Calculated properties

Calculations on InVS2Se2 (Cm) (+2.25% uniaxial strain along [001]) with PBE+D3(BJ) yield a magnetization M of 0.33 μB per atom.

With GFN1-xTB (tight binding), we obtain for SnGe9Si2 (P3m1) (-1.2% biaxial strain in the (0001) plane) an energy relative to the unstrained structure of 2.044 meV atom⁻¹ and a mean in-plane stress σ∥ (positive = tensile) of -1.102 GPa.

With HSE06@PBE, we obtain for Na3SbO3 (I-43m) a computed energy band gap of 4.08 eV.

Calculations on YLuSi2O7 (C2) with PBEsol yield a bulk modulus of 148 GPa.

Calculations on CaMgF4 (P4/mmm) (-2% biaxial strain in the (100) plane) with PBE yield a unit-cell edge length c of 5.211 angstrom, a mass density of 3.263 g/cc, an average nearest-neighbor distance of 2.223 angstrom, a shortest bond length from Mg to its first coordination sphere of 2.188 angstrom, a maximum first-shell bond length around magnesium of 2.242 angstrom and a strain component in the direction normal to (100) of 1.982 %.

Calculations on InGa2AlO6 (R3) with r2SCAN yield an average volume per atom of 10.1 Å³ per atom.

With r2SCAN, we obtain for TaW2Mo (P2/m) a ΔHf of -0.08 eV atom⁻¹.

With rVV10, we obtain for L10 PdZn (P4/mmm) (+0.8% uniaxial deformation along [001]) a lowest zone-center optical phonon frequency (negative if imaginary) of 158.3 cm^-1.

With PBE, we obtain for CoPt3Ni2Cu6 (Pmm2) (+2.4% biaxial strain in the (100) plane) a magnetization M of 0.16 μB per atom.

With HSE06@PBE, we obtain for Bi2InGaO6 (P-6m2) a computed energy band gap of 2.34 eV.

Calculations on Sc4YN5 (I4/mmm) (-1% uniaxial strain along [001]) with PBEsol yield a mean density of states in a window of roughly ±0.2 eV centred on EF of 0.029 states/eV per atom, an energy relative to the unstrained structure of 1.467 meV atom⁻¹ and a uniaxial stress (tension positive) of -3.872 GPa.

With PBE, we obtain for SnZr2SiO8 (Cmm2) (remark: doubtful: it includes the strain energy of another functional's geometry) a ΔHf of -2.56 eV atom⁻¹.